DFT results

| Crystal | System | Method | Remark | Initial-state ΔBE(O 1s) vs. the O mean in the defect-free film [eV] | Initial-state ΔBE(O 1s) vs. the same atom without the defect [eV] |
|---|---|---|---|---|---|
| amorphous oxide of In and Zn in the atomic ratio 2:1 | O atom (bonded to 3 In and 1 Zn; 2.85 Å from the defect) at an O vacancy holding two H (charge +2; as one H on metal and a hydroxyl; the missing O was bonded to 2 In and 2 Zn; nearest metals Zn at 2.2 Å, In at 2.2 Å, Zn at 2.3 Å, In at 2.6 Å and In at 2.9 Å) | r²SCAN | not checked against measurements; a learned potential made the glass; includes a lasting rearrangement of the glass; without the cell's charged background, about 0.2 eV higher per unit of positive charge; with the core hole its sign may differ | 0.20 | 0.14 |
| amorphous oxide of In and Ga in the atomic ratio 2:1 | O atom (bonded to 4 In; 2.55 Å from the defect) at interstitial H (charge -1; as H on metal; nearest metals In at 1.8 Å, In at 2.0 Å, In at 3.0 Å, In at 3.4 Å and Ga at 3.5 Å) | r²SCAN | not checked against measurements; a learned potential made the glass; usually not the lowest form at this charge; includes a lasting rearrangement of the glass; without the cell's charged background, about 0.2 eV higher per unit of positive charge; with the core hole its sign may differ | -0.25 | -0.31 |
| amorphous In-Ga oxide (In:Ga = 1:5) | O atom (of a hydroxyl; neighbours Ga at 2.10 Å (which has 6 O), In at 2.13 Å (6 O), In at 2.33 Å (5 O); H at 0.980 Å; 0.98 Å from the defect) at interstitial H (charge +1; as a hydroxyl; nearest metals Ga at 2.3 Å, In at 2.4 Å, Ga at 2.5 Å, In at 2.7 Å and Ga at 2.8 Å) | r²SCAN | not checked against measurements; a learned potential made the glass; without the cell's charged background, about 0.2 eV higher per unit of positive charge; with the core hole its sign may differ | 0.82 | 1.73 |
| amorphous oxide of In and Ga in the atomic ratio 3:1 | O atom (bonded to 4 In; 3.17 Å from the defect) at interstitial H (charge -1; as a hydroxyl; nearest metals In at 2.3 Å, In at 2.4 Å, In at 2.7 Å, In at 2.9 Å and In at 2.9 Å) | r²SCAN | not checked against measurements; a learned potential made the glass; metals trap two of the electrons, and in HSE06 such forms are almost never as stable as charge +1; without the cell's charged background, about 0.2 eV higher per unit of positive charge; with the core hole its sign may differ | 0.34 | -0.13 |
| amorphous In-Ga-Zn oxide (In:Ga:Zn = 3:2:1) | O atom (bonded to 3 In, 1 Ga and 1 Zn; 3.91 Å from the defect) at interstitial H (charge +1; as a hydroxyl; nearest metals Zn at 2.3 Å, Ga at 2.4 Å, In at 2.6 Å, Ga at 3.0 Å and In at 3.0 Å) | r²SCAN | not checked against measurements; a learned potential made the glass; without the cell's charged background, about 0.2 eV higher per unit of positive charge; with the core hole its sign may differ | 0.45 | -0.05 |